[PBEsol] AlGa2In3P3Sb3 (P31m), fixed In3AlGa2As3Sb3 cell: bulk modulus = 45 GPa
[r²SCAN] Cs2SnBrI3 (I4mm): calculated smallest direct gap = 1.140 eV
[MACE-MPA-0 (machine-learned potential)] TiNbInC (P-3m1): formation energy = -0.59 eV per atom
[PBEsol] AgBiCa (P-6m2): volume = 26.1 Å³ per atom
[MACE-MPA-0 (machine-learned potential)] Al2MnSi (P63/mmc): formation energy = -0.32 eV per atom
[SCAN] OSr2Te (P4/nmm): calculated band gap = 2.40 eV
[HISS] Hf2Ni4Sb4Zr (I-42m) (remark: doubtful: the k-points may have missed a band edge, or a crossing of bands): electron effective mass = 0.89 electron masses
[HSE06] TlYbS2 (P63/mmc), on the lattice of CsYbS2: elastic constant C33 = 62.43 GPa, elastic constant C44 = 8.48 GPa, Poisson's ratio (Hill average) = 0.257, longitudinal speed of sound in a polycrystal = 2.853 km/s, transverse speed of sound in a polycrystal = 1.631 km/s, elastic Debye temperature = 178.1 K
[HISS] Ni3GeS4 (Pmm2): calculated band gap = 0.00 eV
[r²SCAN] BiCuS (P1): density of states within about 0.2 eV of the Fermi level = 0.129 states/eV per atom
[WC] MnPt2Sb (Fm-3m): calculated band gap = 0.00 eV
[r²SCAN] Ta3Pt4 (I4/mmm): volume = 16.5 Å³ per atom